Simulation summary

Sr2Mn3Sb2O2(118) (space group I4/mmm, tetragonal), terminated by half a layer of Mn, with SrSb beneath by r2SCAN meta-GGA => tensile surface stress τ averaged over in-plane directions 0.4 N/m
Y6Co2Zn(100) (space group Immm, orthorhombic), Y-terminated, with Y and Y2Co2Zn beneath by r2SCAN meta-GGA => tensile surface stress τ averaged over in-plane directions 0.2 N/m
Sc5Bi3S(10-10) (space group P63/mcm, hexagonal), Bi-terminated, with Sc beneath by r2SCAN meta-GGA => tensile surface stress τ averaged over in-plane directions 1.6 N/m
Pr5Tl3 (space group I4/mcm), (100) surface, ending in Pr over Tl by r2SCAN meta-GGA => tensile surface stress τ averaged over in-plane directions -0.3 N/m